Computed values

With DFT-r2SCAN, we obtain for antiperovskite ClLi3O an energy of formation of -2.0 eV per atom.

Calculations on C2Se2Ti3 in R-3m, #166 with DFT-r2SCAN yield an energy of formation of -1.0 eV per atom.